crystal; case; method; remark; formation energy (charge +1, Fermi level at VBM) [eV]; formation energy (charge 0, Fermi level at VBM) [eV]; formation energy (charge -1, Fermi level at VBM) [eV]
β-SiC; Mg dopant on a C site (Mg_{C}), dopant-favourable growth limit, (Δμ_Mg, Δμ_C) = (-0.31, -0.59) eV with respect to the elements; r²SCAN with HSE06 band edges; "not converged with the cell's size; not checked against measurements"; 7.02; 8.97; 11.91